crystal	theory	work of separation per unit area [J m-2]	minimum interfacial distance [angstrom]	interface dipole [eV]
I41/a BaMoO4(101) on R-3m Sb2Te3(0001)	r2SCAN+rVV10	0.280	3.25	-0.479